Computed values

Formula, Theory, ΔEf [eV per atom], experiment
cubic PbTiO3, SevenNet-l3i5 (machine-learned potential), -2.29, "PbTiO3 (macedonite, P4mm): formation enthalpy = -1198.7 kJ/mol (298.15 K)"